First-principles data

r2SCAN+rVV10 predicts that a 5-atom Rh cluster on α-cristobalite SiO2(101) at 4.9 Cl nm⁻² (lowest heaped or upright form) (remark: may include a change of the surface itself) has a minimum Rh-Rh interatomic distance in the cluster of 2.36 Å, a shortest interatomic distance to O in the surface of 2.18 Å, a cluster net charge from Bader analysis of 0.16 e, a Hirshfeld-partitioned net spin moment on the supported cluster of 2.9 μB and a cluster–substrate binding energy excluding the relaxation of the detached cluster (positive = bound) of 2.22 eV.
r2SCAN+rVV10 gives a 5-atom Rh cluster on graphene (lowest heaped or upright form) a minimum Rh-Rh interatomic distance in the cluster of 2.32 Å, a shortest interatomic distance to C in the surface of 2.18 Å, a cluster net charge from Bader analysis of 0.47 e, a Hirshfeld-partitioned net spin moment on the supported cluster of 5.0 μB and a cluster–substrate binding energy excluding the relaxation of the detached cluster (positive = bound) of 2.33 eV.
r2SCAN+rVV10 gives Rh4 cluster on Cu(100) (lowest heaped or upright form) a minimum Rh-Rh interatomic distance in the cluster of 2.37 Å, a shortest interatomic distance to Cu in the surface of 2.42 Å, a cluster net charge from Bader analysis of -0.64 e, a Hirshfeld-partitioned net spin moment on the supported cluster of 3.0 μB and a cluster–substrate binding energy excluding the relaxation of the detached cluster (positive = bound) of 9.40 eV.
r2SCAN+rVV10 gives Rh_3 on TiN(111) whose next N layer is fully replaced by O (lowest heaped or upright form) (remark: an idealized termination) a minimum Rh-Rh interatomic distance in the cluster of 2.29 Å, a shortest interatomic distance to O in the surface of 2.11 Å, a cluster net charge from Bader analysis of 0.82 e, a Hirshfeld-partitioned net spin moment on the supported cluster of 5.7 μB and a cluster–substrate binding energy excluding the relaxation of the detached cluster (positive = bound) of 2.60 eV.
r2SCAN+rVV10 predicts that Rh2 cluster on H-terminated Si(111) (one H per top Si atom) (lowest form found, including any reaction with the surface) (remark: it reacts with the surface, and a lower structure may well be missing) has a minimum Rh-Rh interatomic distance in the cluster of 2.81 Å, a shortest interatomic distance to H in the surface of 1.73 Å, a Hirshfeld-partitioned net spin moment on the supported cluster of 0.0 μB and a cluster–substrate binding energy excluding the relaxation of the detached cluster (positive = bound) of 7.51 eV.
r2SCAN+rVV10 predicts that Rh5 cluster on Ta(110) (lowest flat-lying form) has a minimum Rh-Rh interatomic distance in the cluster of 2.85 Å, a shortest interatomic distance to Ta in the surface of 2.45 Å, a cluster net charge from Bader analysis of -4.23 e, a Hirshfeld-partitioned net spin moment on the supported cluster of 0.0 μB and a cluster–substrate binding energy excluding the relaxation of the detached cluster (positive = bound) of 28.10 eV.
r2SCAN+rVV10 gives Rh3 cluster on defective freestanding 1L-MoS2, with 1 of every 16 top-face S atoms missing (lowest flat-lying form) a minimum Rh-Rh interatomic distance in the cluster of 2.41 Å, a shortest interatomic distance to S in the surface of 2.30 Å, a cluster net charge from Bader analysis of 0.18 e, a Hirshfeld-partitioned net spin moment on the supported cluster of 0.9 μB and a cluster–substrate binding energy excluding the relaxation of the detached cluster (positive = bound) of 7.21 eV.
r2SCAN+rVV10 gives a 2-atom Rh cluster on monolayer h-BN (lowest heaped or upright form) a minimum Rh-Rh interatomic distance in the cluster of 2.31 Å, a shortest interatomic distance to N in the surface of 2.35 Å, a cluster net charge from Bader analysis of 0.02 e, a Hirshfeld-partitioned net spin moment on the supported cluster of 3.8 μB and a cluster–substrate binding energy excluding the relaxation of the detached cluster (positive = bound) of 1.03 eV.
r2SCAN+rVV10 gives Rh_2 on single-layer WS2 (lowest heaped or upright form) a minimum Rh-Rh interatomic distance in the cluster of 2.40 Å, a shortest interatomic distance to S in the surface of 2.26 Å, a cluster net charge from Bader analysis of 0.24 e, a Hirshfeld-partitioned net spin moment on the supported cluster of 3.4 μB and a cluster–substrate binding energy excluding the relaxation of the detached cluster (positive = bound) of 2.23 eV.
r2SCAN+rVV10 gives a 4-atom rhodium nucleus on the clean α-MoO3(010) surface (lowest heaped or upright form) (remark: an atom lies within the surface) a minimum Rh-Rh interatomic distance in the cluster of 2.66 Å, a shortest interatomic distance to O in the surface of 1.95 Å, a cluster net charge from Bader analysis of 2.36 e, a Hirshfeld-partitioned net spin moment on the supported cluster of 1.7 μB and a cluster–substrate binding energy excluding the relaxation of the detached cluster (positive = bound) of 9.95 eV.
r2SCAN+rVV10 gives the Rh_2 cluster on a 1T-SnS2 monolayer (lowest flat-lying form) (remark: the flat form isn't level) a minimum Rh-Rh interatomic distance in the cluster of 2.62 Å, a shortest interatomic distance to S in the surface of 2.27 Å, a cluster net charge from Bader analysis of 0.39 e, a Hirshfeld-partitioned net spin moment on the supported cluster of 1.1 μB and a cluster–substrate binding energy excluding the relaxation of the detached cluster (positive = bound) of 6.19 eV.
r2SCAN+rVV10 predicts that a 5-atom rhodium cluster on the bare (0001) face of β-Si3N4 (lowest heaped or upright form) (remark: the surface is metastable, as it has a lower form) has a minimum Rh-Rh interatomic distance in the cluster of 2.38 Å, a shortest interatomic distance to N in the surface of 1.97 Å, a cluster net charge from Bader analysis of -0.45 e, a Hirshfeld-partitioned net spin moment on the supported cluster of 0.6 μB and a cluster–substrate binding energy excluding the relaxation of the detached cluster (positive = bound) of 16.48 eV.
r2SCAN+rVV10 gives a 4-atom Rh cluster on monolayer 1T-PtSe2 (lowest flat-lying form) (remark: the flat form isn't level) a minimum Rh-Rh interatomic distance in the cluster of 2.64 Å, a shortest interatomic distance to Se in the surface of 2.25 Å, a cluster net charge from Bader analysis of 0.19 e, a Hirshfeld-partitioned net spin moment on the supported cluster of 1.7 μB and a cluster–substrate binding energy excluding the relaxation of the detached cluster (positive = bound) of 8.05 eV.
PBEsol predicts that a 6-atom rhodium cluster on the bare (001) face of β-Mo2N (lowest flat-lying form) (remark: the flat form isn't level) has a minimum Rh-Rh interatomic distance in the cluster of 2.58 Å, a shortest interatomic distance to N in the surface of 1.92 Å, a cluster net charge from Bader analysis of -2.39 e, a Hirshfeld-partitioned net spin moment on the supported cluster of 0.0 μB and a cluster–substrate binding energy excluding the relaxation of the detached cluster (positive = bound) of 23.09 eV.
r2SCAN+rVV10 predicts that Rh_3 cluster on the clean m-HfO2(-111) surface (lowest flat-lying form) has a minimum Rh-Rh interatomic distance in the cluster of 2.44 Å, a shortest interatomic distance to O in the surface of 2.15 Å, a cluster net charge from Bader analysis of 0.08 e, a Hirshfeld-partitioned net spin moment on the supported cluster of 4.7 μB and a cluster–substrate binding energy excluding the relaxation of the detached cluster (positive = bound) of 5.43 eV.
r2SCAN+rVV10 predicts that Rh4 cluster on Ru(0001) (lowest flat-lying form) (remark: the program warned about an electronic state) has a minimum Rh-Rh interatomic distance in the cluster of 2.64 Å, a shortest interatomic distance to Ru in the surface of 2.50 Å, a cluster net charge from Bader analysis of -0.53 e, a Hirshfeld-partitioned net spin moment on the supported cluster of 1.9 μB and a cluster–substrate binding energy excluding the relaxation of the detached cluster (positive = bound) of 13.33 eV.
r2SCAN+rVV10 predicts that Rh2 cluster on Pt(111) (lowest flat-lying form) has a minimum Rh-Rh interatomic distance in the cluster of 2.42 Å, a shortest interatomic distance to Pt in the surface of 2.51 Å, a cluster net charge from Bader analysis of 0.42 e, a Hirshfeld-partitioned net spin moment on the supported cluster of 2.6 μB and a cluster–substrate binding energy excluding the relaxation of the detached cluster (positive = bound) of 6.77 eV.
PBEsol gives Rh(111)-supported Rh6 cluster (lowest flat-lying form) (remark: its magnetic state differs between methods) a minimum Rh-Rh interatomic distance in the cluster of 2.54 Å, a shortest interatomic distance to Rh in the surface of 2.53 Å, a cluster net charge from Bader analysis of -0.09 e, a Hirshfeld-partitioned net spin moment on the supported cluster of 0.0 μB and a cluster–substrate binding energy excluding the relaxation of the detached cluster (positive = bound) of 16.60 eV.
r2SCAN+rVV10 predicts that a 4-atom Rh cluster on Mo(110) (lowest heaped or upright form) has a minimum Rh-Rh interatomic distance in the cluster of 2.46 Å, a shortest interatomic distance to Mo in the surface of 2.41 Å, a cluster net charge from Bader analysis of -1.72 e, a Hirshfeld-partitioned net spin moment on the supported cluster of 0.7 μB and a cluster–substrate binding energy excluding the relaxation of the detached cluster (positive = bound) of 13.21 eV.
r2SCAN+rVV10 predicts that a supported Rh_4 cluster on surface-fluorinated α-Al2O3(0001) carrying 15.3 bridge-bonded F atoms/nm² (lowest heaped or upright form) has a minimum Rh-Rh interatomic distance in the cluster of 2.42 Å, a shortest interatomic distance to F in the surface of 2.61 Å, a cluster net charge from Bader analysis of 0.07 e, a Hirshfeld-partitioned net spin moment on the supported cluster of 6.0 μB and a cluster–substrate binding energy excluding the relaxation of the detached cluster (positive = bound) of 0.54 eV.
r2SCAN+rVV10 gives Rh_3 on single-layer MoSe2 (lowest flat-lying form) a minimum Rh-Rh interatomic distance in the cluster of 3.00 Å, a shortest interatomic distance to Se in the surface of 2.31 Å, a cluster net charge from Bader analysis of 0.07 e, a Hirshfeld-partitioned net spin moment on the supported cluster of 2.1 μB and a cluster–substrate binding energy excluding the relaxation of the detached cluster (positive = bound) of 5.93 eV.
r2SCAN+rVV10 gives Rh_n (n = 3) on bare rutile-phase TiO2(110) (lowest heaped or upright form) (remark: depends on the slab's thickness) a minimum Rh-Rh interatomic distance in the cluster of 2.40 Å, a shortest interatomic distance to O in the surface of 2.08 Å, a cluster net charge from Bader analysis of 0.45 e, a Hirshfeld-partitioned net spin moment on the supported cluster of 2.9 μB and a cluster–substrate binding energy excluding the relaxation of the detached cluster (positive = bound) of 4.14 eV.
r2SCAN+rVV10 predicts that a 4-atom Rh cluster on bare GaN(10-10) (lowest flat-lying form) has a minimum Rh-Rh interatomic distance in the cluster of 2.40 Å, a shortest interatomic distance to N in the surface of 1.97 Å, a cluster net charge from Bader analysis of 0.08 e, a Hirshfeld-partitioned net spin moment on the supported cluster of 1.8 μB and a cluster–substrate binding energy excluding the relaxation of the detached cluster (positive = bound) of 9.35 eV.
r2SCAN+rVV10 predicts that Rh3 cluster on W(110) (lowest heaped or upright form) has a minimum Rh-Rh interatomic distance in the cluster of 2.48 Å, a shortest interatomic distance to W in the surface of 2.46 Å, a cluster net charge from Bader analysis of -1.22 e, a Hirshfeld-partitioned net spin moment on the supported cluster of 1.7 μB and a cluster–substrate binding energy excluding the relaxation of the detached cluster (positive = bound) of 10.13 eV.